Simulation summary

transition-state theory on RPBE//r2SCAN+rVV10 predicts that the reaction GeH2* → GeH* + H* (decomposition of an adsorbed fragment; the group's H moves to a surface Ge atom that is two bonds from its site) bridging the two atoms of one dimer (Ge and Ge) on otherwise clean 1 ML Ge/Si(001)-(2×1) (periodic surface cell, 2.36 nm²) (remark: r2SCAN+rVV10 missed its lab check on barriers; a lower path may exist; a state with two lone dangling bonds may have a lower, spin-polarized form) has a log10 of the rate constant of crossing the barrier in s⁻¹ (400 °C) of 6.4, a log10 of the rate constant of crossing the barrier in s⁻¹ (600 °C) of 7.9, a log10 of the rate constant of crossing the barrier in s⁻¹ (800 °C) of 8.9 and a log10 of the rate constant of crossing the barrier in s⁻¹ (1000 °C) of 9.6.